Computed values

crystal; symmetry; case; method; remark; result; expt.
Zr2ZnIn; P4/mmm; -; r²SCAN+D3(BJ); -; formation enthalpy -0.37 eV atom⁻¹; -
tetragonal O4Sn2Ti; P4_2/mbc; W(Ti) center, 1 of 4 replaced; MS0; -; maximum site-projected spin moment 0.026 Bohr magnetons; -
NiPdTaTe3; -; Va(Te)^{0} center (next to 3 Pd and 1 Ta) in a sheet, cell size N_atoms = 36; HSE03; -; DOS near EF (about ±0.4 eV) 0.258 states/eV per atom; -
Mg2STe; R3m; (11-20) surface, 8.5 Å film; HSE06; -; VBM depth below vacuum 6.24 eV; -
Sr4GeTeI2; P2/m; P substituting for Ge, 1 in 4; HSE06; -; "calculated widest band gap in the vicinity of the Fermi level 0.679 eV; calculated energy gap between occupied and unoccupied states 0.000 eV"; -
monoclinic B2FeNi; P2_1/m; (010) slab, thickness t = 6.0 Å; r²SCAN; -; "DOS near EF (about ±0.2 eV) 0.509 states/eV per atom; spin polarization near the Fermi level 0.55 %; maximum site-projected spin moment 2.144 Bohr magnetons"; -
monoclinic NiPt2Ru5; C2/m; -; r²SCAN; -; "density 14.49 g/cc; mean distance to the closest neighbouring atom 2.664 Å; length of lattice vector a 9.338 Å; lattice constant b 5.337 Å; c 4.681 Å; β angle of the conventional unit cell 110.3 deg"; -
tetragonal Ir6TaZr; P4/mmm; Ir(Zr)^{0} center, cell size N_atoms = 32; PBEsol; -; DOS near EF (about ±0.4 eV) 0.625 states/eV per atom; -
cubic Ca2PdPt; Fm-3m; (110) slab, thickness t = 9.7 Å; r²SCAN; doubtful; DOS near EF (about ±0.2 eV) 0.318 states/eV per atom; -
tetragonal Ni2PdSi2; P4/mbm; Va(Si)^{0} center, 30-atom host supercell, chemical potentials taken from the elemental phases; PBEsol; -; E_form 1.64 eV; -
BaCaZn; P4/nmm; (110) surface, 5.4 Å film; BEEF-vdW; doubtful: it includes the strain energy of another functional's geometry; surface energy γ 0.44 J m-2; -
trigonal NTi2; P-31m; (10-11) slab, thickness t = 6.5 Å; r²SCAN+D3(BJ); -; DOS near EF (about ±0.2 eV) 0.781 states/eV per atom; -
B-type O3Sc2; C2/m; vanadium on the Sc site (site 3 of 3), 1 of 12 replaced; vdW-DF-cx; -; "calculated widest band gap in the vicinity of the Fermi level 2.187 eV; calculated energy gap between occupied and unoccupied states 0.158 eV"; undoped O3Sc2 (cubic, Ia-3): band gap = 6.0 eV
monoclinic ordered PtS0.75Se0.75Te0.5; Cm; free-standing 2D crystal, 1 ML; HSE06+D3(BJ); doubtful; electron affinity χ 5.00 eV; -
cubic Cu6LuO8; Fm-3m; Ag(Cu) center, x_Ag = 16.7%; PBEsol+DMFT; -; "largest local d moment surviving at long times in the paramagnet 0.570 Bohr magnetons; largest instantaneous d-shell moment m_inst 0.888 Bohr magnetons"; -
AgCl; P42/mnm; (110) surface, 12.5 Å film; PBEsol; doubtful: the cells may differ in a second way, such as a distortion that only some of them made, so their differences needn't come from the stated change; VBM depth below vacuum 6.27 eV; AgCl (Fm-3m): ionisation energy = 6 eV (photoemission threshold)